Computed values

orthorhombic TaNb$_{2}$W$_{2}$ (space group No. 63) was studied in DFT (r2SCAN), where its states at Fermi level with spin-orbit coupling equals 0.88 per eV per atom and its cohesive energy with spin-orbit coupling equals 7.13 eV/atom.
Within DFT (r2SCAN), tetragonal Ta$_{2}$FePt (space group No. 123) is found to have a states at Fermi level with spin-orbit coupling of 0.55 per eV per atom and a cohesive energy with spin-orbit coupling of 6.49 eV/atom.
CrRhPt2 (space group P4/mmm) was studied in DFT (r2SCAN), where its states at Fermi level with spin-orbit coupling equals 1.12 per eV per atom and its cohesive energy with spin-orbit coupling equals 5.04 eV/atom.
Within DFT (r2SCAN), Ca4Pt3Au (space group Pmm2) is found to have a states at Fermi level with spin-orbit coupling of 0.29 per eV per atom.
tetragonal Hf$_{4}$RhAg (space group No. 123) was studied in DFT (r2SCAN), where its states at Fermi level with spin-orbit coupling equals 0.51 per eV per atom.
tetragonal La$_{2}$FePt$_{3}$Ge$_{4}$ (space group No. 115) was studied in DFT (r2SCAN), where its states at Fermi level with spin-orbit coupling equals 0.44 per eV per atom.
Within DFT (r2SCAN), tetragonal IrZnGa$_{4}$ (space group No. 140) is found to have a states at Fermi level with spin-orbit coupling of 0.39 per eV per atom.
Ba6IrF (space group R-3) was studied in DFT (r2SCAN), where its states at Fermi level with spin-orbit coupling equals 0.53 per eV per atom.